DFT results

formula & space group & functional & result \\
\hline
ScHfFeNi & P4mm & r²SCAN & sizes of spin moments (with spin-orbit coupling, Fe) 1.13 μB; sizes of spin moments (with spin-orbit coupling, Ni) 0.19 μB \\
Ti$_{11}$Co$_4$Ga$_9$ & Cmmm & r²SCAN & nearest neighbours (Ti–Co) 2.46 Å; nearest neighbours (Co–Ga) 2.57 Å; nearest neighbours (Ti–Ga) 2.71 Å \\